{"compound": "Ca3Se2Te", "space_group": "P-3m1", "method": "LDA", "elastic Debye temperature θD [K]": 311.8}
{"compound": "Ba-Cu-Zn-Sn compound BaCuZnSn", "space_group": "R3m", "method": "GGA-PBEsol", "elastic Debye temperature θD [K]": 189.8}
{"compound": "W-Ir-Rh compound W2IrRh", "space_group": "P4/mmm", "method": "HSEsol", "elastic Debye temperature θD [K]": 453.1}
{"compound": "VPdAl2", "space_group": "P4/mmm", "method": "HSE", "elastic Debye temperature θD [K]": 445.0}